Calculated properties

AuNaTe [P6₃/mmc, hexagonal], -1% axial strain in the [0001] direction by MACE-MPA-0 (machine-learned potential) => lowest optical-branch frequency at the BZ center (negative for an imaginary mode) 15.40 cm^-1
ScAl3N4 [P3m1] by SevenNet-l3i5+D3(BJ) (machine-learned potential) => lowest optical-branch frequency at the BZ center (negative for an imaginary mode) 113.0 cm^-1
NiCu₂Ag [F-43m, cubic] by EAM (force field) => lowest optical-branch frequency at the BZ center (negative for an imaginary mode) 158.6 cm^-1
SnMg₄S₃Te₂ [I4mm, tetragonal] by SevenNet-l3i5 (machine-learned potential) => lowest optical-branch frequency at the BZ center (negative for an imaginary mode) -74.30 cm^-1
BaI₂ [Pnma, orthorhombic] by DFT (PBEsol) => lowest optical-branch frequency at the BZ center (negative for an imaginary mode) 24.27 cm^-1, average electronic part of the relative permittivity 4.612, mean long-wavelength refractive index 2.147
CdI2-type HfSe₂, under biaxial strain of -0.75% in the (0001) plane by SevenNet-0+D3(BJ) (machine-learned potential) => lowest optical-branch frequency at the BZ center (negative for an imaginary mode) 103.8 cm^-1
AlGa₃In₂N₆ [P3m1, trigonal] by SevenNet-0 (machine-learned potential) => lowest optical-branch frequency at the BZ center (negative for an imaginary mode) 56.14 cm^-1
CdI2-type PtSe₂, (0001) biaxial strain, ε_∥ = -3%, ε_⊥ = 0 by rev-vdW-DF2 => lowest optical-branch frequency at the BZ center (negative for an imaginary mode) 168.5 cm^-1